Computed values

PBEsol+DMFT run on hexagonal MnCoGe (space group P63/mmc) finished: largest long-lived d-shell local moment in the paramagnetic state = 3.142 μB, max. instantaneous d moment = 3.382 μB
PBEsol+DMFT run on Mn₄GaC₂As(112̄0) surface (space group P6̄m2, #187), slab thickness = 4.4 Å finished: largest long-lived d-shell local moment in the paramagnetic state = 2.451 μB, max. instantaneous d moment = 2.919 μB
PBEsol+DMFT run on CoGaGe (space group P4/nmm, #129) finished: largest long-lived d-shell local moment in the paramagnetic state = 0.285 μB, max. instantaneous d moment = 1.376 μB
PBEsol+DMFT run on VSe₂ (space group P6̄m2, #187) finished: largest long-lived d-shell local moment in the paramagnetic state = 0.658 μB, max. instantaneous d moment = 1.900 μB
PBEsol+DMFT run on C54 RuAl₂ finished: largest long-lived d-shell local moment in the paramagnetic state = 0.000 μB, max. instantaneous d moment = 1.404 μB
PBEsol+DMFT run on Au₆Zn₈Sn (space group R3̄, #148), nickel-for-zinc substitution (6-fold site), substitution level 1/16 finished: largest long-lived d-shell local moment in the paramagnetic state = 0.444 μB, max. instantaneous d moment = 0.992 μB
PBEsol+DMFT run on Pd₃CuZn(001) surface (space group Cmcm, #63), slab thickness = 8.1 Å finished: largest long-lived d-shell local moment in the paramagnetic state = 0.014 μB, max. instantaneous d moment = 0.521 μB
PBEsol+DMFT run on TiTaNb2Co8 (space group P-4m2) finished: largest long-lived d-shell local moment in the paramagnetic state = 0.299 μB, max. instantaneous d moment = 1.762 μB